compound, space group, functional, magnetic moment [μB per atom]
MnRh2O4, Fd-3m, hybrid DFT (HSE06), 0.00